[PBE] BaSi2 (I41/amd), (110) surface, 5.0 Å film: electron work function = 2.73 eV
[PBE] Pd₄S(100) surface (No. 114), 7.8 Å film: electron work function = 4.93 eV
[PBEsol] hexagonal BiNa₃(101̄0) surface (No. 194), 9.4 Å film: electron work function = 3.11 eV
[RPBE] RuNi2Si6 (Immm), (110) surface, 9.5 Å film: electron work function = 4.87 eV
[PBEsol] CoPdNi (P3m1), (11-20) surface, 6.5 Å film: electron work function = 4.63 eV
[WC] NiPtSi₂(110) surface (No. 99), 4.6 Å film: electron work function = 4.88 eV
[PBEsol] H₂FeO₂, substitutional Ga impurity at the Fe site in a sheet, 1 in 7 (remark: doubtful: two programs disagree under PBEsol): electron work function = 1.70 eV
[PBE+D3] ordered Mg₀.₆Zn₀.₄O(100) surface (No. 12), 4.4 Å film: electron work function = 5.27 eV
[PBE+D3(BJ)] SbGaSe₂Te (No. 8), atomically thin sheet, 2 layers (remark: doubtful): electron work function = 4.54 eV
[r2SCAN] HfSeTe (P3m1), sheet, 4 layers (remark: doubtful): electron work function = 4.96 eV
[PBEsol] ThGe₂, (001) slab, about 10 Å thick, with Hf for the outermost Th: electron work function = 4.25 eV
[PBE] BeZrSi(112̄0) surface (No. 194), 5.6 Å film: electron work function = 4.32 eV